Crystal & Symmetry & System & Functional & Surface energy [J/m2] \\
\hline
Mg1 Pd1 Rh1 Zn1(110) surface & F$\bar{4}$3m, No. 216 & film 4.3 angstroms in thickness & r2SCAN+SOC & 1.5 \\
Ir1 V3 Zr2(10$\bar{1}$0) surface & P6$_{3}$/mmc, No. 194 & film 8.9 angstroms in thickness & PET-OMAD-S (machine-learned potential) & 2.2 \\